| Crystal | Symmetry | Method | Formation enthalpy [eV/atom] |
|---|---|---|---|
| SrPd2Ga3 | P6/mmm | r2SCAN | -0.65 |